Simulation summary

Formula & Case & Functional & Remark & Shortest interfacial Ru–Si bond, adsorbate Ru to surface Si [Å] & Shortest interfacial C–Si bond, adsorbate C to surface Si [Å] & Shortest interfacial N–Si bond, adsorbate N to surface Si [Å] & Longest Ru-N bond length in the adsorbate [Å] & Longest C-N bond length in the adsorbate [Å] & Maximum C-C bond length within the adsorbate [Å] \\
\hline
Ru(CH3NC(CH3)NCH2)(Me-amd)(CO)2 adsorbed on Ru(0001) precovered with 12.6 Si per nm² & 1.59 nm² cell, Me-amd: N,N'-dimethylacetamidinate & rev-vdW-DF2 & the surface itself rearranges; the layer rearranges into a higher form than its reference, and a lower one may exist; an adsorbed state may be short-lived; the layer has a lower arrangement that the search missed; the search may have missed a lower arrangement of the layer & 2.53 & 1.96 & 1.80 & 2.17 & 1.50 & 1.52 \\